We ran r²SCAN+U on LiCoV4O8 in Imm2, #44 and found that its density is 4.55 g/cm³ and its energy above competing phases is 13 meV/atom. When Ca2GdO3 in P-3m1 is calculated with r²SCAN, the density is 5.65 g/cm³, the energy above competing phases is 73 meV/atom, the cohesive energy is 5.89 eV/atom and the states at Fermi level is 0.17 per eV per atom. When CsLi11Nb12O24 in P-3, #147 is calculated with r²SCAN, the density is 5.56 g/cm³, the energy above competing phases is 37 meV/atom and the cohesive energy is 5.95 eV/atom. When CaTiTeO6 in P312, #149 is calculated with r²SCAN+rVV10, the density is 4.54 g/cm³, the energy above competing phases is -26 meV/atom and the cohesive energy is 5.47 eV/atom. When Sr5Bi2O2 in Ima2 is calculated with r²SCAN, the density is 5.40 g/cm³, the energy above competing phases is 60 meV/atom and the cohesive energy is 4.06 eV/atom. We ran r²SCAN on ScW2Mo in P4/nmm and found that its density is 11.83 g/cm³, its energy above competing phases is 32 meV/atom, its cohesive energy is 6.37 eV/atom and its states at Fermi level is 0.64 per eV per atom. When 4Hb-tantalum disulfide is calculated with r²SCAN+rVV10, the density is 7.01 g/cm³, the energy above competing phases is -8 meV/atom and the states at Fermi level is 0.41 per eV per atom. In experiments on TaS2 (hexagonal, P63/mmc), the density is 6.86 g/cm³. When GdCuHg16Be2Se20 in P-4, #81 is calculated with r²SCAN+rVV10, the density is 7.65 g/cm³, the energy above competing phases is 59 meV/atom and the cohesive energy is 2.42 eV/atom.